Compound & Symmetry & System & Theory & Remark & Result \\
\hline
alpha-quartz SiO2 & P3221 & interstitial Li, net spin 0 μB at charge +1 and 1 μB at charge 0 & HSE06 & one charge is never the lowest (negative U); such energies were too low in their lab check & vertical photoionization energy (electron release from charge 0) 3.46 eV; vertical emission energy if radiative (hole capture at charge 0) 4.36 eV \\
the reaction cyclo[C(CF3)CHC(CF3)OSiHO]* → SiHOC(CF3)(CHC(CF3)(O))* on Rh(111) & - & - & harmonic transition-state theory on r2SCAN+rVV10//rev-vdW-DF2 & the same calculation in rev-vdW-DF2 missed its lab check on barriers; the slab's lower magnetic state isn't used & log10 of the forward rate constant in s⁻¹ (200 °C) 7.6; log10 of the forward rate constant in s⁻¹ (300 °C) 8.5; log10 of the forward rate constant in s⁻¹ (400 °C) 9.2; log10 of the backward rate constant in s⁻¹ (300 °C) 11.4 \\
Cu(110) + 11.2 Cl/nm² (adsorbed on the bare surface) & - & periodic surface cell, 0.72 nm² in area & rev-vdW-DF2//r2SCAN+rVV10 & a rebuilt layer, which a real surface needn't reach; r2SCAN+rVV10 missed its lab check on level shifts & work function 6.11 eV; change in work function from the unmodified surface 1.38 eV \\
CH3C(O)NCH2 adsorbed on Ru(0001) & - & - & rev-vdW-DF2 & this method missed its lab check on binding energies & harmonic free energy of adsorption at 10 Pa (200 °C) -1.44 eV; harmonic free energy of adsorption at 10 Pa (300 °C) -1.14 eV; harmonic free energy of adsorption at 10 Pa (400 °C) -0.84 eV \\
InF₃ + Si₂H₆ → InHF₂ + SiH₃SiH₂F (gas-phase ligand exchange) & - & - & transition-state theory with Eckart tunneling on ωB97M-V//ωB97X-D3(BJ) & not checked against measurements; overstated, as the saddle lies below the reactants & log10 of the rate constant in cm³ molecule⁻¹ s⁻¹ (100 °C, high-pressure limit) -12.5; log10 of the rate constant in cm³ molecule⁻¹ s⁻¹ (200 °C, high-pressure limit) -12.8; log10 of the rate constant in cm³ molecule⁻¹ s⁻¹ (300 °C, high-pressure limit) -12.9; log10 of the rate constant in cm³ molecule⁻¹ s⁻¹ (400 °C, high-pressure limit) -13.1 \\
diamond (C) & - & Nb on a lattice site, 1 × 10^20 defects per cm^3, each with charge -1 and 2 unpaired electrons, no phonon scattering by free carriers & HSE06 (partly with r2SCAN force constants) + T-matrix and Boltzmann transport & the same calculation in r2SCAN missed its lab check on dopants that give free carriers; leaves out scattering by the defect's spin or reorientation; from a small supercell, whose images affect the defect strongly & mean phonon-defect scattering rate (4 THz) 27 ns⁻¹; mean phonon-defect scattering rate (6 THz) 85 ns⁻¹; mean phonon-defect scattering rate (8 THz) 34 ns⁻¹; mean phonon-defect scattering rate (12 THz) 66 ns⁻¹; mean phonon-defect scattering rate (16 THz) 160 ns⁻¹; mean phonon-defect scattering rate (24 THz) 130 ns⁻¹ \\
dissociation of adsorbed NO into adsorbed N and O on Si-terminated Mo₅Si₃(110) & - & - & harmonic transition-state theory on r2SCAN+rVV10//rev-vdW-DF2 & the same calculation in rev-vdW-DF2 missed its lab check on barriers & log10 of the forward rate constant in s⁻¹ (200 °C) 9.5; log10 of the forward rate constant in s⁻¹ (300 °C) 10.2; log10 of the forward rate constant in s⁻¹ (400 °C) 10.7; log10 of the backward rate constant in s⁻¹ (300 °C, per site at unit coverages) -15.0 \\
β-Mn-type Mo₃Re₂C & - & DFT-r2SCAN optimised crystal structure & HSE06 + Boltzmann transport with a constant mean free path & not checked against measurements & transverse orbital magnetoresistance Δρ/ρ (averaged over three axes, with field times mean free path at 100 T nm) 3.9 %; transverse orbital magnetoresistance Δρ/ρ (averaged over three axes, with field times mean free path at 1000 T nm) 77 %; longitudinal orbital magnetoresistance Δρ/ρ (averaged over three axes, with field times mean free path at 100 T nm) 2.7 %; longitudinal orbital magnetoresistance Δρ/ρ (averaged over three axes, with field times mean free path at 1000 T nm) 35 % \\
MeOH adsorbed on Si(100)-(2×1), with one H on each dimer atom & - & coverage 0.85 per nm², intact & RPA+rSE@PBEsol//r2SCAN+rVV10 & not checked against measurements & adsorption energy (negative if bound) -0.32 eV \\
Si2H6 adsorbed on fluorinated monoclinic HfO2(-111), with 18.3 F per nm² & - & coverage 0.76 per nm², intact & r2SCAN+rVV10 & not checked against measurements; the surface is metastable, as it has a lower form & adsorption energy (negative if bound) -0.43 eV \\
beta-Si₃N₄ & P6₃/m & Hf replacing Si, isotropic average, with 1e20 neutral defects per cm³ & HSE06 (partly with r2SCAN force constants) + T-matrix and Boltzmann transport & the same calculation in r2SCAN missed its lab check; this method makes the pure crystal's conductivity far too high; a defect's relative effect may be much too large & reduction of the lattice thermal conductivity at 300 K 73 % \\
low-density amorphous InGaZnO₄ (4.75 g/cm³) & - & Zn atom (bonded to 3 O at 1.80 to 2.14 Å), quenched sample no. 7, free of defects & r2SCAN with semicore states & such values missed their lab check; a learned potential made the glass & quadrupole coupling C_Q of ⁶⁷Zn -54.4 MHz \\